First-principles data

Y3Ag2, (100) film, about 8 Å thick, with Au for the outermost Ag / DFT-PBE / DOS near E_F (about ±0.2 eV) 1.355 states/eV per atom
orthorhombic WIrO₄(100) surface (Cmmm), d_slab = 6.6 Å / BLYP / DOS near E_F (about ±0.2 eV) 0.544 states/eV per atom